DFT results

| crystal | space group | functional | result |
|---|---|---|---|
| Ba₃CrO₅ | I4/mcm, tetragonal | r2SCAN | magnetic moment per atom 0.00 μB per atom |
| La₁₁TcTe₁₁S₆I | Cm, monoclinic | r2SCANh | ΔE_f -1.94 eV atom⁻¹ |